Formula  Space group  Case  Theory  Remark  Result
Cu(111) substrate under thermal ALD cycles of [Cu(Me-amd)]2 followed by Al(CH3)3  -  doses: 10 Pa for 2 s then 100 Pa for 10 s, with 5 s purges, Me-amd: N,N'-dimethylacetamidinate  a mean-field microkinetic model on optB88-vdW//rev-vdW-DF2 (worse than guessing on published processes)  this model missed its lab check; the window may not be saturated; the precursor already loosens a ligand as it lands; the model has no sink for the precursor's carbon, so any that stays limits growth; no sign that the precursor is stable  highest temperature of the ALD window (scanned from 50 to 400 °C) 125 °C
W(110)/m-HfO2(010)/W(110) MIM stack  -  O atom (bonded to 1 Si at 1.86 Å and 3 W at 2.09 to 2.31 Å; bonded to the added Si; 1.4 Å outside the electrode's outer plane) at Si on Hf's site (2.8 Å into the monoclinic HfO2(010) from the electrode's outer plane) in a stack  PBEsol ΔSCF on r2SCAN geometries  atoms' shifts narrowly missed their lab check; one small model of the interface; includes a wider rearrangement of the stack; atoms move off their sites; the oxide's binding energies are probably too high  core-level O 1s binding energy (from the Fermi level, calibrated to one measured line) 531.43 eV
gas-phase reaction BMe2(Me-amd) → BMe2 + Me-amd  -  Me-amd: N,N'-dimethylacetamidinato  a collision-limit estimate on CCSD(T)//PBE0-D3(BJ)  not checked against measurements; the program warned about an electronic state  log10 of an upper bound on the high-pressure rate constant in s⁻¹ (200 °C) -34.6; log10 of an upper bound on the high-pressure rate constant in s⁻¹ (300 °C) -25.0; log10 of an upper bound on the high-pressure rate constant in s⁻¹ (400 °C) -18.2
amorphous HfO2 with 6.7 OH per nm²  -  N atom (bonded to 2 C and Hf, and to Hf of the surface) of intact adsorbed HfCp(NMe2)3, coverage 0.84 per nm²  r2SCAN ΔSCF on r2SCAN+rVV10 geometries  not checked against measurements; one small patch, and a learned potential made the glass; at best metastable, as a reacted form is lower; a bond of the surface opens  core-level N 1s binding-energy shift (relative to N bonded to 2 C and Hf in gaseous HfCp(NMe2)3, a mean over 3 such atoms) -0.13 eV; initial-state part of the N 1s shift (relative to N bonded to 2 C and Hf in gaseous HfCp(NMe2)3, a mean over 3 such atoms) 0.74 eV; final-state (screening) part of the N 1s shift (relative to N bonded to 2 C and Hf in gaseous HfCp(NMe2)3, a mean over 3 such atoms) -0.87 eV
amorphous HfAl2O5  -  reaction Al-O + H2 → Al-H + H-O of one molecule with one Al-O bond, at one 1.8 Å bond picked for a low transition state, with the attacked Al bonded to 4 O, and the leaving O to 3 Al at angles of 120° and 131° to the bond  rev-vdW-DF2 on r2SCAN+rVV10 geometries  not checked against measurements; a learned potential made the glass; other bonds change too; the search is unsure in glasses with a metal; includes a lasting rearrangement of the glass  energy of the molecule beside the bond before it reacts (relative to the free gas and the empty glass) 0.70 eV
bare Ru(0001) surface  -  band of the C-C stretch of CH bonded to two C and Ru (mixed with the bend of CH bonded to two C and two Ru; the 4th highest in wavenumber of 4 such; one mode per cell) at the reacting site after the step RuCp2 → C10H9Ru* + H* (RuCp2 dissociates at a C-H bond of a ring), 1.0 nm² per periodic cell  r2SCAN+rVV10  not checked against measurements; the product may have lower forms  infrared intensity (per cell, field normal to the surface) 1.3 km/mol
F-covered Rh(100) at a coverage of 0.9 F atoms/nm², starting from the clean surface  -  removal of one surface atom as Rh(g), 1.15 nm² slab cell  RPBE//r2SCAN+rVV10  not checked against measurements; an upper bound  removal energy (at the easiest site found, with any ligands taken from the surface) 5.38 eV
interstitial Co in a-C:H (36 at.% H)  -  q = 0 e, averaged over the simulation cells  r²SCAN  the glass is a bond-switching model  Bader charge of Co (at the transition state of migration) 0.61 e; net spin moment (at the transition state of migration) 1 μB; distance from Co to its nearest atom (at the transition state of migration) 1.73 Å; strain energy of the glass (at the transition state of migration) 2.71 eV
a-Al2O3/(-201) β-Ga2O3 heterostructure  -  Ga atom (bonded to 3 O at 1.88 to 2.08 Å and 1 Ga at 2.61 Å; 1.5 Å from the defect's centre; 0.7 Å into the β-Ga2O3 from the interface) at an O vacancy (charge 0; 0.8 Å into the β-Ga2O3 from the interface) in a stack  r2SCAN ΔSCF on HSE06 geometries  atoms' shifts narrowly missed their lab check; one small model of the interface; the glass has partly ordered  core-level Ga 2p binding-energy shift (relative to the mean line inside the β-Ga2O3 without the defect) -0.60 eV
surface obtained by adding 8.4 O atoms per nm² to the bare (100) face of TiN  -  recoil ejection of TiO from the surface, TiO kicked as a unit along the outward surface normal, shared ligands included, bound by 5 Ti-N and 1 O-Ti bonds, Ti 1.80 Å below the topmost atom, 0.71 nm² supercell, T = 0 K  r²SCAN  -  mean length of its Ti-N bonds to the surface (before the kick) 2.15 Å; length of its O-Ti bond to the surface (before the kick) 1.98 Å; Ti-O bond length within the group (before the kick) 1.75 Å; total Bader charge of the group (before the kick) 1.00 e; Bader charge of the kicked Ti (before the kick) 2.03 e; mean Bader charge of the N bonded to it (before the kick) -1.55 e
TiI4/SiCl4/H2 thermal ALD of TiSi2 on Si/Ti-terminated C54-TiSi2(131) (a < b < c axes)  -  doses: 10 Pa for 2 s then 100 Pa for 10 s then 100 Pa for 10 s, with 5 s purges  a mean-field microkinetic model on RPBE//rev-vdW-DF2 (worse than guessing on published processes)  this model missed its lab check; some by-products' volatility is assumed; etching; that may be false, as this functional puts deposition too far uphill; the amount may depend on the film's assumed reach; etching may be this functional's error  net Si growth per cycle (400 °C) -10 atoms/nm²; net Ti growth per cycle (400 °C) -5.0 atoms/nm²
monoclinic ZrO2  P21/c  Ir on Zr's site, net spin 0 μB at charge -1 and 1 μB at charge -2  r²SCAN  a lower electronic state was found; one charge is never the lowest (negative U); the host also self-traps holes; such energies were too low in their lab check  vertical emission energy if radiative (hole capture at charge -2) 0.71 eV
zinc-blende BN  -  vanadium incorporated on the boron sublattice  r2SCAN with HSE06 band edges  less sure for a partly filled d or f shell; the host's gap may be too narrow; this method missed its lab check  transition level above valence band (+2/+1) 0.78 eV; transition level below conduction band (+2/+1) 5.01 eV; transition level above valence band (+1/0) 2.25 eV; transition level below conduction band (+1/0) 3.54 eV; transition level above valence band (0/-1) 5.60 eV; transition level below conduction band (0/-1) 0.19 eV
Nb-substituted cubic SrTiO3 (Pm-3m) ([Nb] = 1.0×10²¹ cm⁻³, 6.25% of Ti sites)  -  regularly spaced neutral dopants, constrained to the pristine r2SCAN cell, no SO coupling  HSE06 on r2SCAN geometries  not checked against measurements; forms that distort the whole host were lower  Fermi level above the conduction band edge (undoped host with as many electrons in rigid bands) 0.167 eV; density of states at the Fermi level (undoped host with as many electrons in rigid bands) 1.1e+22 per eV per cm³
Ga2O3 with an amorphous structure  -  O atom (neighbours Ga at 1.84 Å (which has 4 O), Ga at 1.91 Å (4 O), Ga at 2.01 Å (3 O); 2.95 Å from the defect) at an O vacancy (charge 0; the missing O was bonded to 3 Ga; nearest metals Ga at 1.4 Å, Ga at 1.5 Å, Ga at 2.3 Å, Ga at 3.3 Å and Ga at 3.3 Å)  r²SCAN  not checked against measurements; a learned potential made the glass; with the core hole its sign may differ  initial-state O 1s binding-energy shift (relative to its element's mean in the defect-free film) 0.56 eV; initial-state O 1s binding-energy shift (relative to the same atom without the defect) 1.02 eV
intermetallic NbAl3  I4/mmm  chlorine in an interstitial position (Cl_i), alternative low-energy configuration, Cl coordinated to 3 Al and 2 Nb, 1.35 Å from the closest Al site of the defect-free lattice  r²SCAN  rough, from a coarse k-mesh  relaxation volume 26.5 Å³
product complex of the gas-phase protolysis Sc(Me-amd)3 + H2O2 → Sc(Me-amd)2(OOH) + HMe-amd  -  singlet; HMe-amd: N,N'-dimethylacetamidine, Me-amd: N,N'-dimethylacetamidinate  ωB97X-D3(BJ)  -  H-N distance (bond that the reaction forms) 1.03 Å; H-N Mayer bond order (bond that the reaction forms) 0.89
amorphous ZrO2 on amorphous SiO2  -  O atom (bonded to 1 Si at 1.61 Å and 1 Zr at 1.94 Å with an angle of 136°; 2.8 Å from the defect's centre; 0.4 Å into the amorphous SiO2 from the interface) at an O vacancy (charge 0; 0.3 Å into the amorphous ZrO2 from the interface) in a stack  HSE  one small model of the interface  intrinsic-atomic-orbital (IAO) charge of O (ground state) -0.84 e
non-crystalline Ga-Zn oxide of metal composition Ga:Zn = 1:1  -  O atom (bonded to 2 Ga and 1 Zn at 1.84 to 1.91 Å), pristine, quenched model 5  HSE06 on r2SCAN geometries  such values missed their lab check; a learned potential made the glass  quadrupole coupling C_Q of ¹⁷O 6.12 MHz
freestanding 1T-PtSe2 monolayer with one Si adatom  -  -  HSE  the same atoms are lower as another defect; such values missed their lab check  transition level above valence band (0/-1) 1.37 eV; transition level below conduction band (0/-1) 0.61 eV; transition level relative to the vacuum level (0/-1) -4.76 eV
non-crystalline In-Zn oxide of metal composition In:Zn = 1:3  -  O atom (bonded to 2 In and 2 Zn; 3.89 Å from the defect) at an O vacancy holding two H (charge +2; as one H on metal and a hydroxyl; the missing O was bonded to 4 Zn; nearest metals Zn at 1.9 Å, Zn at 1.9 Å, Zn at 2.1 Å, Zn at 3.2 Å and Zn at 3.4 Å)  HSE06 on r2SCAN geometries  such values missed their lab check; a learned potential made the glass  quadrupole coupling C_Q of ¹⁷O 4.41 MHz
amorphous In-Ga-Zn oxide (In:Ga:Zn = 2:3:1)  -  O atom (bonded to 1 In and 2 Ga; 3.79 Å from the defect) at interstitial H (charge +1; as a hydroxyl; nearest metals Ga at 2.3 Å, Ga at 2.5 Å, Ga at 2.5 Å, Ga at 2.9 Å and Zn at 3.0 Å)  r²SCAN  such values missed their lab check; a learned potential made the glass; includes a lasting rearrangement of the glass  quadrupole coupling C_Q of ¹⁷O 4.85 MHz; field-gradient asymmetry η 0.31
amorphous InGaZnO4 with 6.9 OH per nm²  -  reaction O-H* + Zr(NMe2)4 → O-Zr(NMe2)3* + HNMe2 (first ligand exchange), 1.16 nm² cell  rev-vdW-DF2//r2SCAN+rVV10  not checked against measurements; one patch of a glass that a learned potential made  reaction energy (from the separated reactants to the separated products) -1.64 eV; reaction energy (from the separated reactants to the separated products, at the best site found) -2.19 eV; reaction energy (from the separated reactants to the adsorbed products, before desorption) -2.65 eV; desorption energy of the gaseous product 1.01 eV
pristine Ir(111)  -  surface Ir atom (bonded to 9 Ir, and to 2 C of the adsorbate; 0.2 Å above the adsorbate-free surface's top heavy atom; one of 2 alike) beside the adsorbed product of the step Ru(EtCp)2 → Ru(EtCp)* + EtCp*, 0.98 nm⁻² coverage  r2SCAN ΔSCF on r2SCAN+rVV10 geometries  its lab check passed, but had no case like this; the product may have lower forms  core-level Ir 4f7/2 binding energy (from the Fermi level, calibrated to one measured line) 60.62 eV; core-level Ir 4f7/2 binding-energy shift (relative to the substrate's own line) -0.19 eV; initial-state part of the Ir 4f7/2 shift (relative to the substrate's own line) -0.38 eV; final-state (screening) part of the Ir 4f7/2 shift (relative to the substrate's own line) 0.19 eV